MgTaCN (#123)
functional: r²SCAN
magnetic moment per atom: 0.00 Bohr magnetons per atom

Hf11Au6N6 (Pmmn)
functional: r²SCAN, quasi-harmonic to first order
r²SCAN orientation-averaged coefficient of linear thermal expansion at 300 K: 8.2 10⁻⁶/K
mean linear CTE (300–1000 K, r2SCAN): 8.9 10⁻⁶/K
mode-averaged Grüneisen parameter at 300 K calculated with the r²SCAN functional: 1.95
constant-volume thermal pressure coefficient at 300 K from the r2SCAN functional: 4.67 MPa/K

Li4ZnTeO6 (#70)
functional: HSE
ΔEf: -1.74 eV per atom

Li3InN2(111) surface (#206)
functional: r²SCAN
IP: 3.33 eV

TaNbS (#129)
functional: r²SCAN
V/N: 17.1 Å^3/atom

Cd2GeS4 (#82)
functional: HSE06+D3
computed smallest direct gap: 2.90 eV
computed band gap with SOC: 2.87 eV
density ρ: 4.46 g/cm3
signed distance to the hull of all other phases (positive above): 5 meV atom⁻¹

SrS2 (#205)
functional: r²SCAN+rVV10
V/N: 27.9 Å^3/atom

PbO2 (#10)
functional: r²SCAN
ΔEf: -0.87 eV per atom
expt.: PbO2 (tetragonal, P42/mnm): formation enthalpy -276.6 kJ/mol (293 K)